{"compound": "CsCl-type AlNi", "system": "platinum dopant on an aluminum site (Pt_Al), 1 in 16", "method": "GGA-PBEsol", "substitution energy E_sub [eV]": 0.57}
{"compound": "AlC2Ta3 MAX phase", "system": "Bi substitutional on Al, 1 in 8", "method": "SCAN+rVV10", "remark": "doubtful: it includes the strain energy of another functional's geometry", "substitution energy E_sub [eV]": 2.52}
{"compound": "AsMgPt5", "space_group": "P4/mmm, tetragonal", "system": "antimony dopant on an arsenic site (Sb_As), 1 in 4", "method": "DFT-LDA", "remark": "doubtful: it includes the strain energy of another functional's geometry", "substitution energy E_sub [eV]": 0.36}
{"compound": "Nb5Si3", "space_group": "P63/mcm", "system": "As substituting for Si, 1 in 12", "method": "HSE", "substitution energy E_sub [eV]": -0.14}
{"compound": "rhombohedral perovskite KNbO3", "system": "lead dopant on a potassium site (Pb_K), 1 in 7", "method": "r²SCAN", "substitution energy E_sub [eV]": 2.41}
{"compound": "Mo5Ta4", "space_group": "I4/mmm, tetragonal", "system": "niobium dopant on a tantalum site (Nb_Ta), 1 in 12", "method": "GGA-PBEsol", "substitution energy E_sub [eV]": 0.07}
{"compound": "CCdN2", "space_group": "R-3m, rhombohedral", "system": "zirconium dopant on a cadmium site (Zr_Cd), 1 in 8", "method": "HSE", "remark": "doubtful: it includes the strain energy of another functional's geometry", "substitution energy E_sub [eV]": -0.83}
{"compound": "PdNiGe", "space_group": "P4/nmm", "system": "Al substituting for Pd, 1 in 8", "method": "r2SCAN+rVV10", "substitution energy E_sub [eV]": 1.70}
{"compound": "NbNiTe5", "space_group": "P21/m, monoclinic", "system": "cobalt dopant on a nickel site (Co_Ni), 1 in 4", "method": "r²SCAN", "remark": "doubtful: it includes the strain energy of another functional's geometry", "substitution energy E_sub [eV]": 0.48}
{"compound": "Ge7Si2Sn3", "space_group": "Cm, monoclinic", "system": "arsenic dopant on a germanium site (As_Ge) (site 3 of 7), 1 in 21", "method": "optB88-vdW", "remark": "doubtful: it includes the strain energy of another functional's geometry", "substitution energy E_sub [eV]": 0.34}
{"compound": "Co2GeZn", "space_group": "P4/mmm, tetragonal", "system": "copper dopant on a cobalt site (Cu_Co), 1 in 16", "method": "BEEF-vdW", "remark": "doubtful: it includes the strain energy of another functional's geometry", "substitution energy E_sub [eV]": 0.35}
{"compound": "fluorite-type Al2Pt", "space_group": "Fm-3m, cubic", "system": "iron dopant on a platinum site (Fe_Pt), 1 in 16", "method": "GGA-PBEsol", "substitution energy E_sub [eV]": 2.69}
{"compound": "CdHgSe4Zn2", "space_group": "P1, triclinic", "system": "copper dopant on a zinc site (Cu_Zn) (site 2 of 2), 1 in 8", "method": "GGA-PBEsol", "substitution energy E_sub [eV]": 1.45}
{"compound": "rhombohedral LaAlO3", "space_group": "R-3c", "system": "W substituting for Al, 1 in 8", "method": "GGA-PBEsol", "substitution energy E_sub [eV]": 5.97}
{"compound": "sanmartinite (O4WZn)", "system": "arsenic dopant on a tungsten site (As_W), 1 in 4", "method": "r2SCAN+rVV10", "substitution energy E_sub [eV]": 6.27}
{"compound": "InIr4Ti3", "space_group": "P4/mmm, tetragonal", "system": "lead dopant on an indium site (Pb_In), 1 in 4", "method": "r²SCAN", "substitution energy E_sub [eV]": 1.43}
{"compound": "GaInSb2", "space_group": "Pmc21, orthorhombic", "system": "tin dopant on an indium site (Sn_In), 1 in 8", "method": "DFT-LDA", "remark": "doubtful: it includes the strain energy of another functional's geometry", "substitution energy E_sub [eV]": 0.62}
{"compound": "Bi2O6SrZr", "space_group": "R3, rhombohedral", "system": "germanium dopant on a bismuth site (Ge_Bi) (site 2 of 2), 1 in 8", "method": "r2SCAN+D3(BJ)-ATM", "substitution energy E_sub [eV]": 0.63}
{"compound": "chalcopyrite AgGaTe2", "system": "nickel dopant on a silver site (Ni_Ag), 1 in 8", "method": "HSE", "remark": "doubtful: it includes the strain energy of another functional's geometry", "substitution energy E_sub [eV]": -0.06}
{"compound": "CMgN2", "space_group": "R-3m, rhombohedral", "system": "arsenic dopant on a nitrogen site (As_N), 1 in 32", "method": "r²SCAN", "remark": "doubtful", "substitution energy E_sub [eV]": 4.47}
{"compound": "AsGaIn2Sb2", "space_group": "I-4m2, tetragonal", "system": "aluminum dopant on an indium site (Al_In), 1 in 10", "method": "HSE", "substitution energy E_sub [eV]": -0.29}
{"compound": "CaRhSi", "space_group": "P4/nmm", "system": "As substituting for Si, 1 in 8", "method": "r²SCAN", "substitution energy E_sub [eV]": -0.20}
{"compound": "Nb3Au2", "space_group": "I4/mmm", "system": "Zn substituting for Au, 1 in 10", "method": "BLYP", "remark": "doubtful: it includes the strain energy of another functional's geometry", "substitution energy E_sub [eV]": 0.11}
{"compound": "β-GaSe", "space_group": "P63/mmc", "system": "V substituting for Ga, 1 in 16", "method": "rVV10", "substitution energy E_sub [eV]": 1.25}